According to r2SCAN+rVV10, V substituting for Nb in NbWS2Se2 in P-6m2 (1 in 4) has a mean density of states in a window of roughly ±0.4 eV centred on EF of 0.228 states/eV per atom, a spin polarization near EF of -3.87 %, a net μ_spin per cell of 1.988 Bohr magnetons and a highest spin moment of any atom of 1.370 Bohr magnetons.

According to PBEsol, Ac1 La3 in Pm-3m has a mean density of states in a window of roughly ±0.4 eV centred on EF of 1.648 states/eV per atom, a Γ-point frequency of the computational cell's topmost phonon branch of 100.5 1/cm and a mixing energy relative to Ac and La in the Fm-3m structure of 5.352 meV per atom.

According to PBE, NiAs-type rhodium monotelluride has a mean density of states in a window of roughly ±0.4 eV centred on EF of 0.640 states/eV per atom.

At the rSCAN level, a neutral O interstitial defect (Oᵢ) in Co2 Ni1 Si6 in P-3m1 (supercell size: 36 atoms) shows a mean density of states in a window of roughly ±0.4 eV centred on EF of 0.226 states/eV per atom.

At the AM05 level, rock-salt hafnium nitride in Fm-3m shows a mean density of states in a window of roughly ±0.4 eV centred on EF of 0.302 states/eV per atom.

At the PBE level, a neutral B interstitial defect (Bᵢ) in Be2 Nb1 Si2 Y1 in P-3m1 (biaxially strained by +2% in the (0001) plane (ordered-cell indices), supercell of 24 atoms) shows a mean density of states in a window of roughly ±0.4 eV centred on EF of 0.272 states/eV per atom.

According to LDA, ordered PtNiGa₁.₅Al₁.₅ in Pm has a mean density of states in a window of roughly ±0.4 eV centred on EF of 0.225 states/eV per atom.

At the rev-vdW-DF2 level, Zr3VC4 in Pm-3m shows a mean density of states in a window of roughly ±0.4 eV centred on EF of 0.389 states/eV per atom.

At the PBE level, ordered TiTa₀.₅Nb₀.₅Co₆ in I4/mmm shows a mean density of states in a window of roughly ±0.4 eV centred on EF of 1.145 states/eV per atom.

At the PBEsol level, Ge substituting for Si (9-fold site) in Ta5Si3 in Fmmm (1 in 12) shows a mean density of states in a window of roughly ±0.4 eV centred on EF of 0.349 states/eV per atom.

At the LDA level, Pd (palladium) in Fm-3m (remark: doubtful) shows a mean density of states in a window of roughly ±0.4 eV centred on EF of 1.581 states/eV per atom.

According to r2SCAN, C1 Ru1 Zr2 in P6₃/mmc has a mean density of states in a window of roughly ±0.4 eV centred on EF of 0.611 states/eV per atom.

According to PBEsol, As incorporated on the Ge sublattice (As_Ge) (site 2 of 5) in ordered Sn₀.₅Ge₀.₅ in Imm2 (with 10% arsenic) has a mean density of states in a window of roughly ±0.4 eV centred on EF of 0.209 states/eV per atom.

According to LDA, Mo1 S4 Ti1 in P-6m2 (remark: doubtful) has a mean density of states in a window of roughly ±0.4 eV centred on EF of 0.237 states/eV per atom.

At the PBE level, F substituting for C in HfZrC2 in R-3m (12.5% F) shows a mean density of states in a window of roughly ±0.4 eV centred on EF of 0.248 states/eV per atom.

According to PBE, a neutral Ga monovacancy (V_Ga) (9-fold site) in Ga5 Pd1 in I4/mcm (supercell size: 24 atoms) (remark: doubtful) has a mean density of states in a window of roughly ±0.4 eV centred on EF of 0.306 states/eV per atom.

At the r2SCAN level, ordered PdNiSi₀.₅Ge₁.₅ in Pm shows a mean density of states in a window of roughly ±0.4 eV centred on EF of 0.323 states/eV per atom.

At the r2SCAN level, B1 La1 N1 Ni1 in P4/nmm shows a mean density of states in a window of roughly ±0.4 eV centred on EF of 0.417 states/eV per atom.

According to r2SCAN, Y incorporated on the Hf sublattice (Y_Hf) (next to 4 C and 2 N) in C3 Hf4 N1 in Pm-3m (with 12.5% yttrium) has a mean density of states in a window of roughly ±0.4 eV centred on EF of 0.138 states/eV per atom.

At the PBEsol level, Ta incorporated on the Nb sublattice (Ta_Nb) (site 5 of 8) in C1 N1 Nb2 in Pm (substituted fraction x = 1/16) (remark: doubtful: the cells may differ in a second way, such as a distortion that only some of them made, so their differences needn't come from the stated change) shows a mean density of states in a window of roughly ±0.4 eV centred on EF of 0.382 states/eV per atom.

According to PBE, Sb incorporated on the Si sublattice (Sb_Si) (site 5 of 5) in ordered Si₀.₅Ge₀.₂Sn₀.₃ in Cm (with 20% antimony) has a mean density of states in a window of roughly ±0.4 eV centred on EF of 0.302 states/eV per atom.

At the revTPSS level, a neutral O interstitial defect (Oᵢ) in C1 N2 Ta6 in P312 (supercell size: 27 atoms) shows a mean density of states in a window of roughly ±0.4 eV centred on EF of 0.361 states/eV per atom.

At the AM05 level, a neutral Si monovacancy (V_Si) (site 6 of 6) in ordered Sn₀.₄Si₀.₆ in R3m (supercell size: 30 atoms) shows a mean density of states in a window of roughly ±0.4 eV centred on EF of 0.198 states/eV per atom.

At the PBE level, calcite-type vanadium borate shows a mean density of states in a window of roughly ±0.4 eV centred on EF of 0.421 states/eV per atom, a spin polarization near EF of 100 % and a highest spin moment of any atom of 1.891 Bohr magnetons.

At the PBE level, Sb incorporated on the Ta sublattice (Sb_Ta) in Cl6 Cs2 Ta1 in Fm-3m (substituted fraction x = 1/4) (remark: doubtful: the average over energy may be far from the value at the Fermi level itself, and can even change the other way) shows a mean density of states in a window of roughly ±0.4 eV centred on EF of 0.327 states/eV per atom.

At the PBEsol level, Hg7 K1 Rb1 in P3m1 shows a mean density of states in a window of roughly ±0.4 eV centred on EF of 0.356 states/eV per atom, a mixing enthalpy with respect to P-3m1 Rb₂Hg₇ and P-3m1 K₂Hg₇ of 1.330 meV per atom and a Γ-point frequency of the computational cell's topmost phonon branch of 158.2 1/cm.

At the LDA level, O incorporated on the C sublattice (O_C) in C1 N2 Nb2 Ta1 in C2 (biaxially strained by +2.4% in the ordered crystal's own (100) plane, 1 out of 4) shows a mean density of states in a window of roughly ±0.4 eV centred on EF of 0.289 states/eV per atom.

At the r2SCAN+SOC level, a neutral Hf monovacancy (V_Hf) in ordered Hf₀.₄Zr₀.₆N in C2/m (supercell size: 30 atoms) shows a mean density of states in a window of roughly ±0.4 eV centred on EF of 0.236 states/eV per atom.

According to LDA, a neutral Pd self-interstitial (Pdᵢ) in Pd1 Ru1 Si4 in R-3m (supercell size: 24 atoms) has a mean density of states in a window of roughly ±0.4 eV centred on EF of 0.302 states/eV per atom.

At the PBEsol level, Sc incorporated on the Y sublattice (Sc_Y) in B2 C2 Y1 in P4/mbm (substituted fraction x = 1/8) shows a mean density of states in a window of roughly ±0.4 eV centred on EF of 0.170 states/eV per atom.

According to PBE+U, La2 Ni1 O4 in Fmmm (remark: doubtful: the cell isn't fully relaxed) has a mean density of states in a window of roughly ±0.4 eV centred on EF of 0.415 states/eV per atom, a spin polarization near EF of -33.11 % and a highest spin moment of any atom of 0.942 Bohr magnetons. In experiments on La2 Ni1 O4 (phase not stated), the ordered moment is 1.68 μB (for Ni, neutron diffraction).

According to r2SCAN+rVV10, a neutral O monovacancy (V_O) (site 4 of 4) in Cd1 O6 Sn5 in Pmm2 (supercell size: 24 atoms) has a mean density of states in a window of roughly ±0.4 eV centred on EF of 0.116 states/eV per atom.